Crystal  System  Functional  Remark  Result
t-Hf0.75Zr0.25O2:Ca (P42/nmc) with 6.25% Ca on the cation sublattice and 3.12% charge-compensating V_O on the O sublattice  stress-free, one quasi-random Hf23Zr7Ca2O62 cell  LDA  not checked against measurements; the tetragonal cell is distorted, and is tetragonal only on average  smallest of the three pseudocubic lattice parameters 5.046 Å; intermediate edge length of the pseudocubic cell 5.049 Å; max(a_pc, b_pc, c_pc) 5.082 Å
an O vacancy with added 2 H near the interface of SiO2 on Si0.5Ge0.5(001) strained to Si  0.3 Å into the Si0.5Ge0.5 from interface 1  HSE06  one site in one model  integrated spin density in charge state 0 0.00 Bohr magnetons
tetragonal P42/nmc ZrO2 co-doped with V on 6.25% of cation sites and N on 3.12% of anion sites  stress-free, one quasi-random Zr30V2O62N2 cell  LDA  the same calculation in r2SCAN+rVV10 missed its lab check  energy relative to the polar orthorhombic Pca2_1 phase -7.7 meV per formula unit
substrate-free HfO2 film with a thickness of 8 cation layers, cut parallel to the (101) plane of the polar Pca21 crystal  polar axis c, at +1.5% biaxial strain, bare  one-shot HSE06 on r²SCAN+rVV10 orbitals and geometries  not checked against measurements; it may have no barrier to the lower form; only metastable; the k-mesh can miss a band edge  electron affinity (EA) on the face with negative polarisation charge 3.18 eV; theoretical bandgap (counting any surface states) 4.32 eV
gas-phase dissociative electron attachment e⁻ + FeCpEt(CO)2 → FeCpEt(CO)⁻ (rearranged) + CO  -  B2GP-PLYP-D3(BJ)//ωB97X-D3(BJ)  not checked against measurements; the double hybrid and the other functionals disagree; spin-contaminated  thermochemical onset at 0 K 1.62 eV
a-In-Ga-O (cation ratio In:Ga = 1:2)  Ga atom (neighbours O at 1.85, 1.94, 2.05 and 2.05 Å; H at 1.72 Å; nearest metal Ga at 2.96 Å; 1.72 Å from the defect) at an O vacancy holding one H (charge +1; as H on metal; the missing O was bonded to 1 In and 2 Ga; nearest metals Ga at 1.9 Å, In at 2.3 Å, Ga at 2.5 Å, Ga at 2.8 Å and Ga at 3.5 Å)  LAK on r²SCAN geometries  such values missed their lab check; a learned potential made the glass  ⁷¹Ga quadrupole coupling C_Q (eQV_zz/h) 21.8 MHz; quadrupolar asymmetry parameter η_Q 0.60
the aqueous cleavage of the Si-O bond of Si(OH)3-OSi(OSiH3)3 (a cluster model of SiO2) by water  3 further explicit waters, in pure water, associative path  PBE0-D3(BJ)/SMD//B3LYP-D4  this method missed its lab check  ΔG(separated reactants → reactant complex) at 25 °C 8.1 kJ mol⁻¹; G(first intermediate, adduct) − G(separated reactants) at 25 °C 51.6 kJ mol⁻¹; second-intermediate free energy referenced to the free reactants (adduct, 25 °C) 76.4 kJ mol⁻¹; ΔG(TS3, H transfer) vs. separated reactants at 25 °C 76.1 kJ mol⁻¹; G(INT3, adduct) − G(separated reactants) at 25 °C 78.3 kJ mol⁻¹; product-complex free energy at 25 °C, referenced to the free reactants 26.7 kJ mol⁻¹
surface reaction RhF6_ads → RhF5_ads + F_ads on Rh(111) with 9.9 × 10¹⁴ cm⁻² of preadsorbed H  1.01 nm² cell  harmonic transition-state theory on RPBE//rev-vdW-DF2  may be too fast, as any rise to the separated fragments isn't counted  log10 of the rate constant of the forward reaction in s⁻¹ at 200 °C 5.7; log10 of the rate constant of the forward reaction in s⁻¹ at 300 °C 7.0; log10 of the rate constant of the forward reaction in s⁻¹ at 400 °C 7.9